Crystal; Symmetry; Functional; Formation energy per atom [eV/atom]; measured
Li2V(PO4)F2; C2; r2SCAN; -2.80; -
SiC2F5; P-1; r2SCAN; -2.38; -
ScZrTaB6; P6mm; r2SCAN; -0.96; -
AsCl7; R3m; PBE+D3; -0.42; -
Na7Bi3O10; C2/m; r²SCAN+D3; -1.54; -
MnTi3S6; R-3; r²SCAN+rVV10; -1.53; -
HBO2; P1; r²SCAN+rVV10; -1.99; HBO2 (phase not stated): formation enthalpy = -794.25 kJ/mol (298.15 K)
OsTeS; P213; vdW-DF3-opt2; -0.20; -
Ba3AgCoFeO8; Cm; r²SCAN+U; -1.92; -
K2Eu2OTe2; I4/mmm; r²SCAN+rVV10; -1.93; -
YRh(BO3)2; R-3; r²SCAN+rVV10; -2.58; -
K4Ba3V4O15; R-3m; r²SCAN+U; -2.64; -
AuIn2; P-3m1; PBE; -0.16; AuIn2 (Fm-3m): formation enthalpy = -18 kcal/mol (298.15 K)
LuPt2B; P6222; r2SCAN; -1.08; -
half-Heusler YNiBi; F-43m; r2SCAN; -0.76; -
LiOH·2H2O; Cm; r²SCAN+rVV10; -1.24; -